Ir(cyclo[CCH2CH2CHCHCH2CH2CH])(MeCp) adsorbed on Ir(111) precovered with 3.7 N per nm², 1.61 nm² cell by rev-vdW-DF2 (remark: an adsorbate's ring lies on the surface, and has nearly left its metal) -> shortest Ir_ads–Ir_surf distance 2.58 angstrom, shortest adsorbate-to-substrate C–Ir bond distance 2.03 angstrom, longest intra-adsorbate C-C bond length 1.55 angstrom, length of the longest Ir-C bond within the adsorbed species 2.23 angstrom